DFT results

Task: estimate the r²SCAN result for NbZr2SiO8 (space group P-4m2) (on the lattice of NbZr2TiO8).
Answer: computed band gap 0.0 eV

Q: What does PBEsol give for NdZn2Si2 (space group I4/mmm)?
A: The volume is 17 Å³/atom.

Task: estimate the HSE06@PBE result for a free-standing 2D crystal of Bi2Se2Te (strained +1.6% along both in-plane axes).
Answer: computed band gap 1.6 eV

Q: What does r²SCAN give for a free-standing 2D crystal of NbSe2 (strained -0.75% along both in-plane axes)?
A: The work function is 5.7 eV.

Q: What does PBEsol give for Hf4Tl3 (space group P6/mmm, no. 191)?
A: The density of states within about 0.2 eV of the Fermi level is 0.284 states/eV per atom.

Q: What does LDA give for Ca4OPSb (space group I4mm, no. 107) (+1.6% equibiaxial strain in (001))?
A: The hole mass (harmonic mean over directions) is 0.321 m_e.

Task: estimate the SevenNet-0 (machine-learned potential) result for cubic Si2Sr (+1.5% equibiaxial strain in (001)) (remark: without LO-TO splitting).
Answer: highest zone-center phonon frequency 327 cm-1

Task: estimate the PET-MAD-S 1.6 (machine-learned potential) result for GaN7Sc6 (space group Immm, no. 71) (+1% equibiaxial strain in (100)).
Answer: energy relative to the unstrained cell 3.182 meV/atom and mean in-plane stress, positive in tension 4.544 GPa